Calculated properties

Formula  Space group  System  Method  Remark  Result  experimental value
Hf3SnS5Se3  P3m1  -  r2SCAN meta-GGA  doubtful: it includes the strain energy of another functional's geometry  E_form -1.43 eV per atom  -
monoclinic GaHg2CuSe3S  Cc  -  r2SCAN meta-GGA  -  ρ 6.803 g/cm^3; nearest-neighbor distance averaged over all atoms 2.417 angstrom; unit-cell edge length a 11.44 angstrom; length of lattice vector b 8.348 angstrom; c-axis length 8.217 angstrom; β angle of the conventional unit cell 90.32 degrees  -
TlBiS  C2/m  -  r²SCAN+D3(BJ)  -  ρ 8.878 g/cm^3; nearest-neighbor distance averaged over all atoms 2.826 angstrom; unit-cell edge length a 12.06 angstrom; length of lattice vector b 3.567 angstrom; c-axis length 7.800 angstrom; β angle of the conventional unit cell 96.87 degrees  -
tetragonal PdPtSb4  P4/mmm  -  PET-OMat-S (machine-learned potential)  -  elastic constant C44 9.45 GPa; Poisson's ratio (Hill) 0.426; longitudinal acoustic velocity (polycrystalline average) 3.683 km s⁻¹; polycrystalline transverse sound velocity 1.322 km s⁻¹; Debye characteristic temperature from elastic data 154.3 K  -
tetragonal Cr2W4NbZrN4  I4mm  -  PET-MAD-S 1.6 (machine-learned potential)  -  average volume per atom 11.8 Å³ per atom  -
orthorhombic Pt3Mo  Pmmm  -  r2SCAN meta-GGA  -  ρ 18.63 g/cm^3; nearest-neighbor distance averaged over all atoms 2.714 angstrom; unit-cell edge length a 2.766 angstrom; length of lattice vector b 3.980 angstrom; c-axis length 5.516 angstrom; closest interatomic contact involving platinum 2.669 angstrom  -
trigonal RhC6N6H3  P-31m  -  DFT (PBEsol)  -  bulk modulus K 51 GPa  -
trigonal MnTiTe4  P-3m1  biaxial ε∥ = -1.5%, (0001) plane  rev-vdW-DF2  -  average volume per atom 25.4 Å³ per atom  -
ZnY2Pd3  P4/mmm  +2% biaxial strain in the (001) plane, other dimensions held  DFT-LDA  doubtful: the k-mesh, or the interpolation on it, may be too coarse  DOS near EF (about ±0.2 eV) 0.493 states/eV per atom; E_strained − E_unstrained 11.30 meV/atom; direction-averaged in-plane stress σip (positive for tension) 4.863 GPa  -
monoclinic In2O3  C2/m  at 4 GPa  HSE06 hybrid DFT  -  calculated direct band gap 2.321 eV  In2O3 (cubic, Ia-3) at ambient pressure: band gap 2.8 eV
tetragonal Ni4Pt  I4/mmm  ferromagnetic order  HSE06 hybrid DFT  doubtful: the cell isn't fully relaxed  net spin moment 0.76 Bohr magnetons per atom  -
Sc2PdSb3  P-4m2  +0.75% biaxial strain in the (001) plane  HSE06 hybrid DFT  -  DOS near EF (about ±0.2 eV) 0.430 states/eV per atom  -
rhombohedral TlLaSe2  R-3m  -  DFT (PBEsol)  -  lowest optical phonon frequency at Γ (imaginary shown as negative) 43.79 cm^-1; average electronic part of the relative permittivity 8.148; direction-averaged n(0) 2.854  -
tetragonal Pb4TiZr4Sc  P4/m  -  HISS+SOC  -  DOS near EF (about ±0.2 eV) 0.590 states/eV per atom  -
orthorhombic Pt5PdFe3Mn  Pmm2  lattice parameters set to MnFe3PdNi5 values  r2SCAN meta-GGA  doubtful: it relaxed to a cell whose proportions differ from the given one's by over 8%  DOS near EF (about ±0.2 eV) 0.588 states/eV per atom; near-EF spin polarization -26.96 %; Voigt–Reuss–Hill shear modulus 144.6 GPa; Young's modulus (Voigt–Reuss–Hill average) 394.5 GPa; largest local spin magnetic moment μ_spin 3.668 μ_B; Poisson's ratio (Hill) 0.364  -
orthorhombic Pb3MgSe2Te2  Cmmm  -  SCAN  -  calculated direct band gap 0.569 eV  -